crystal & space group & case & functional & mean outward shift of the defect site's first shell of neighbours [Å] & largest shift of a host atom [Å] \\
\hline
NbMoSe$_4$ & P$\bar{6}$m2, no. 187 & Mo$_{\mathrm{Nb}}^{0}$ defect, periodic cell with 24 atoms & PBE+D3(BJ) & -0.038 & 0.068 \\
InGa$_2$Al$_2$Sb$_5$ & Cm, no. 8 & Ga$_{\mathrm{Al}}^{0}$ defect (site 2 of 2), periodic cell with 30 atoms & DFT (PBE) & -0.003 & 0.003 \\
CuAu-ordered InGaP2 & P-4m2 & neutral P vacancy, 32-atom cell & DFT (PBEsol) & -0.186 & 0.491 \\
galena (lead monosulfide) & - & Va$_{\mathrm{Pb}}^{0}$ defect, periodic cell with 32 atoms & DFT (PBEsol) & 0.054 & 0.075 \\